We ran PET-OMat-S (machine-learned potential) on Mg2BeCd2Te5(11-20) surface in R3m, #160 (film 9.0 angstroms in thickness) and found that its surface energy σ is 0.2 J/m².
When a neutral Te vacancy (site 4 of 4) in Ge5STe4 in Cm (30-atom cell) is calculated with rev-vdW-DF2, the calculated widest DOS gap near the Fermi level EF is 0.267 eV and the calculated highest occupied to lowest unoccupied eigenvalue gap is 0.093 eV.
We ran SevenNet-0 (machine-learned potential) on a neutral O interstitial defect (O_i) in rhombohedral antimony in R-3m, #166 (32-atom supercell, elemental reference states) and found that its ΔEf is -0.6 eV.
We ran PBE0@PBE on ordered ZnS0.8Se0.2 in Imm2, #44 and found that its calculated Eg is 3.6 eV.